Simulation summary

Compound; Case; Method; Remark; Transition-state energy referenced to the reactants at infinite separation [eV]; Surface reaction barrier starting from the adsorbed state [eV]
amorphous HfO2 with 6.7 OH per nm²; "reaction [I]* + HfCp(NMe2)3 → NMe2* + [I]Hf(C5H5)(NMe2)2 (HfCp(NMe2)3 = (cyclopentadienyl)tris(dimethylamido)hafnium) at a full inhibitor layer of iodoethane (bound by EtI → C2H5* + I*; 1.7 per nm²), 1.19 nm² cell"; ωB97M-V//r²SCAN+rVV10; "not checked against measurements; from a constrained structure, not a true saddle; one patch of a glass that a learned potential made"; -0.02; 1.10